Calculated properties

Crystal  Space group  Theory  Result
YCoZn  Pnma, orthorhombic  DFT-r2SCAN  largest local spin moment inside an integration sphere 1.40 Bohr magnetons; energy change from the most favourable altermagnetic order to the most favourable competing order -39 meV per magnetic atom
PdNpCl6  C2/m, monoclinic  r2SCAN+rVV10  largest local spin moment inside an integration sphere 2.83 Bohr magnetons